First-principles data

crystal  symmetry  theory  formation energy [eV per atom]
Zr4Ta4CuAu3  I4mm  SOGGA  -0.27